First-principles data

BaPdIn(010) in C2/m, no. 12, film 4.7 angstroms in thickness / r2SCAN / electron work function 3.03 eV
Cs2AgIrCl6 in Fm-3m, no. 225 / PET-OMat-S (machine-learned potential) / formation enthalpy -1.26 eV atom⁻¹
Ta5As2P3 in P-6m2, Si substituting for As, 1 in 6 / HSE06 (remark: doubtful) / density of electronic states g(E) within roughly 0.4 eV on either side of the Fermi level 0.189 states/eV per atom
TiSiO4 in F-43m, neutral Si vacancy, 24-atom cell / r2SCAN (remark: doubtful) / largest local magnetic moment (spin contribution) 0.791 μB
Pd2AuZn6(10-10) in P-62m, no. 189, film 12.7 angstroms in thickness / PBEsol / density of electronic states g(E) within roughly 0.2 eV on either side of the Fermi level 0.323 states/eV per atom
RbTlS in R3m, no. 160, neutral Tl antisite on the Rb site (TlRb), periodic cell with 36 atoms / HSE06 / calculated largest gap near EF 2.111 eV / calculated energy gap between occupied and unoccupied states 2.111 eV
Ga4NP2As in P-4m2, no. 115, neutral As-site vacancy (VAs), periodic cell with 32 atoms / HSE06 / calculated largest gap near EF 0.321 eV / calculated energy gap between occupied and unoccupied states 0.000 eV
Ti10Ga6C in P-31m, no. 162, substitutional Ta impurity at the Ti site (TaTi) (site 1 of 3), 10% Ta doping / r2SCAN+SOC / density of electronic states g(E) within roughly 0.4 eV on either side of the Fermi level 0.778 states/eV per atom
AuTlS2 in P4/mbm, no. 127, substitutional Co impurity at the Au site (CoAu), 1 out of 8 / PBEsol+DMFT / largest lasting magnetic moment of any d shell in the paramagnetic regime 2.075 μB / largest instantaneous d-shell moment m_inst 2.274 μB
AgAl8 in I4/mmm, (110) surface, 12.1 Å film / TM / electron work function 4.44 eV
MnPt5Ni6(010) in Cmmm, no. 65, film 5.6 angstroms in thickness / PBEsol / ⟨dNN⟩ 2.508 Å / distance between the top and bottom atomic planes of the slab 3.734 Å / minimum atomic pair distance r_min 2.461 Å
Ti3In, (001)-oriented film, ~10 Å slab cut parallel to {10-10} of the hexagonal parent structure, with Tl occupying the outermost In sites / r2SCAN / electron work function 4.07 eV
ScAgTe2(11-20) in P-3m1, no. 164, film 10.4 angstroms in thickness / SOGGA (remark: doubtful: it includes the strain energy of another functional's geometry) / specific surface energy 0.60 J/m²
TiAl5(010) in C2/m, no. 12, film 4.3 angstroms in thickness / r2SCAN / specific surface energy 0.98 J/m²
Rh4PdAl5 in P4/mmm, no. 123, neutral Pd-site vacancy (VPd), 40-atom supercell, referenced to the pure elements / r2SCAN / E_f 1.74 eV
tetragonal gadolinium niobate(101), film 4.7 angstroms in thickness / r2SCAN+SOC / largest local magnetic moment (spin contribution) 6.726 μB / largest orbital moment magnitude on any atom 0.002 μB
NiSb2 (nickel diantimonide) in Pa-3, no. 205, (001)-oriented surface, film 12.4 angstroms in thickness / BEEF-vdW / electron work function 4.18 eV
MgAgF4(001) in P21/c, no. 14, film 13.5 angstroms in thickness / TASK / electron work function 6.95 eV
Sr2SbBr in R-3m, no. 166, neutral Br-site vacancy (VBr), periodic cell with 28 atoms / RS-DDH (remark: doubtful) / calculated largest gap near EF 0.832 eV / total spin moment per cell 1 μB
YSI, 2D form / PBEsol / ionisation energy 6.56 eV
Fe3As(0001) in P63/mmc, no. 194, film 8.4 angstroms in thickness / PBEsol / net magnetization 1.59 μB per atom
TaTi2Sn2Se10 in C2/m, no. 12 / HSE06+D3(BJ) (remark: doubtful: it includes the strain energy of another functional's geometry) / formation enthalpy -0.80 eV atom⁻¹
MgBe2Se3(010) in Cc, no. 9, film 11.5 angstroms in thickness / r2SCAN / calculated lowest direct bandgap 3.451 eV
LaAuSn in P63mc / SevenNet-l3i5 (machine-learned potential) / cell volume per atom 26.6 A^3/atom
MgAg3ZnGa in P21/m, neutral Ga-on-Zn antisite, 36-atom cell / r2SCAN / density of electronic states g(E) within roughly 0.4 eV on either side of the Fermi level 0.238 states/eV per atom
AuSnSb2 in I-42d / PET-MAD-S 1.6 (machine-learned potential) / formation enthalpy 0.02 eV atom⁻¹
Mg3Cd3Zn2O8 in Amm2, neutral Zn vacancy, 32-atom cell / LC-ωPBE (remark: doubtful: the run may have ended in a false, metastable or unconverged electronic or spin state) / calculated largest gap near EF 1.914 eV / calculated energy gap between occupied and unoccupied states 0.000 eV / largest local magnetic moment (spin contribution) 0.362 μB
θ-alumina, substitutional As impurity at the O site (AsO) (site 1 of 3), 1 out of 36 / LDA / calculated largest gap near EF 2.346 eV / calculated energy gap between occupied and unoccupied states 0.312 eV [expt.: undoped Al2O3 (θ, C2/m): band gap = 7.4 eV]
Rb2GeF6 (rubidium hexafluorogermanate) in P63mc, no. 186, substitutional Ra impurity at the Rb site (RaRb) (site 1 of 2), 1 out of 8 / HSE06 (remark: doubtful: two programs disagree under PBEsol) / total spin moment per cell 1 μB / largest local magnetic moment (spin contribution) 0.283 μB
ordered Mg1.5Zn1.5Ga(010) in Cmcm, no. 63, film 10.2 angstroms in thickness / r2SCAN / density of electronic states g(E) within roughly 0.2 eV on either side of the Fermi level 0.305 states/eV per atom
Ti4SbN2S in P-6m2, (11-20) surface, 6.4 Å film / PBEsol / specific surface energy 1.75 J/m²
HfTiMoNi in P4mm, (110) surface, 9.0 Å film / r2SCAN / density of electronic states g(E) within roughly 0.2 eV on either side of the Fermi level 1.052 states/eV per atom